Computed values

According to ωB97M-V//r2SCAN+rVV10, the etch step (*O)2(*S)SiF + HF(g) + NH3(g) → (*O)(*S)SiF2 + *OH + NH3(g) (HF breaking the Si-O back bond, with NH3 as the proton's relay; S in place of one of the site's O neighbours) on hydroxylated α-cristobalite SiO2(101) surface with a single-silanol density of 4.9 OH/nm² (1.63 nm² supercell) (remark: r2SCAN+rVV10 missed its lab check on barriers; a higher saddle may lie on the way; the product is barely a minimum; the saddle covers only a later part of the step; the saddle covers only part of the step) has a reverse barrier height referenced to the adsorbed products of 0.02 eV.
At the HSE06-D3(BJ)//r2SCAN+rVV10 with a CCSD(T) cluster correction level, the etch step (*Si)GeBr3 + H(g) → *Si• + GeHBr3(g) (H• breaking the last Ge-Si back bond, from the Ge side) on Si(111) with one H on each top Si atom (1.15 nm² supercell) (remark: this method missed its lab check on barriers; its electronic state is in doubt; semilocal DFT tends to lower or remove radicals' barriers) shows a reverse barrier height referenced to the adsorbed products of 1.24 eV.
According to r2SCAN, a Si dangling bond (backed by two C and one O) near the interface of SiO2 on 3C-SiC(001) (0.8 Å into the 3C-SiC from interface 1, total charge 0, reaction: Si• + H2O → Si-OH + H) (remark: one path at one site in one model; the bonds that change differ from those named; a higher saddle may be missing; more than one step, with one saddle converged; the products have a lower arrangement; not checked against measurements) has a back-reaction barrier, Eb,rev of 0.65 eV.
According to r2SCAN+rVV10, the etch step *Ga + *NH2 + HBr(g) → *Ga-Br + NH3(g) (HBr turning NH2 into NH3) on NH2/NH3-terminated GaN(0001) (3:1 ratio, one ligand on every top Ga) (1.05 nm² supercell) (remark: not checked against measurements; a higher saddle may lie on the way; the polar slab has an unscreened field; the saddle covers only a later part of the step; the saddle covers only part of the step; the saddle may be that of another motion) has a reverse barrier height referenced to the adsorbed products of 0.87 eV.
According to rev-vdW-DF2//r2SCAN+rVV10, the reaction O-AlMe(OiPr)* + O3 → O-Al(OiPr)(OOOMe)* (oxidant's insertion; following O-H* + AlMe2(OiPr) → O-AlMe(OiPr)* + CH4; the grafted Al is bonded to one O and one OH of the surface) on OH-terminated α-Al2O3(0001) with a bridging-OH coverage of 15.3 per nm² (1.37 nm² supercell) (remark: not checked against measurements; a barrierless path may exist; a higher saddle may lie on the way; a lower path may exist; its electronic state is in doubt; one determinant describes ozone poorly; the saddle covers only a later part of the step; the saddle covers only part of the step; the saddle may be that of another motion) has a reverse barrier height Eb,rev of 2.33 eV.